Computed values

At the DFT-PBEsol level, Ba3HfZr2O9 (Cmmm, orthorhombic) (-3% biaxial strain in the (001) plane) shows a longest distance from O to its first shell of neighbours of 2.124 Å and a strain normal to the (001) plane of 1.682 %.
According to DFT-PBE, ZrSiO4 (P2/c, monoclinic) (at 1.5 GPa) has a longest distance from O to its first shell of neighbours of 1.793 Å and a change in volume of -0.923 %.
At the DFT-PBE level, Pb2TiSnO6 (Pmm2, orthorhombic) shows a longest distance from O to its first shell of neighbours of 2.247 Å.
According to DFT-PBEsol, In2GeSiO7 (Cm, monoclinic) (+1.6% biaxial strain in the (001) plane) has a longest distance from O to its first shell of neighbours of 1.760 Å and a strain normal to the (001) plane of -1.667 %.
According to rVV10, SnO (Pmn21, orthorhombic) (+1.2% biaxial strain in the (010) plane) has a longest distance from O to its first shell of neighbours of 2.193 Å and a strain normal to the (010) plane of -0.628 %.
At the DFT-r2SCAN level, HfNb3O8 (Immm) (+1.2% biaxial strain in the (010) plane) shows a longest distance from O to its first shell of neighbours of 2.171 Å and a strain normal to the (010) plane of -0.606 %.
According to DFT-PBEsol, Si2N2O (Cmc21, orthorhombic) (-1.5% biaxial strain in the (010) plane) has a longest distance from O to its first shell of neighbours of 1.627 Å and a strain normal to the (010) plane of 0.668 %.
At the DFT-PBEsol level, HfO2 (Pca21, orthorhombic) (-1.5% biaxial strain in the (001) plane) shows a longest distance from O to its first shell of neighbours of 2.203 Å and a strain normal to the (001) plane of 1.057 %.